Computed values

r2SCAN gives SbB4N5 (I-4) an orientationally averaged effective hole mass (harmonic average) of 1.318 m₀.